intermetallic AuInSn4 (I-4m2, tetragonal)
functional: LAK
N(E) within ~0.2 eV of EF: 0.522 states/eV per atom

AsOI (P-1, triclinic)
functional: rVV10
CBM effective mass: 0.45 mₑ

MnV2S2Se2 (C2/m, monoclinic), spins 120° spiral
functional: DFT (LDA)
N(E) within ~0.4 eV of EF: 0.942 states/eV per atom
maximum site-projected spin moment: 1.677 μ_B
energy difference ΔE with respect to the FM-initialised solution: 63.45 meV per Mn atom

NiAs-type MgS (P6_3/mmc, hexagonal)
functional: PET-OMAD-S (machine-learned potential)
incompressibility: 67 GPa
measured: MgS (Fm-3m): bulk modulus 78.9 GPa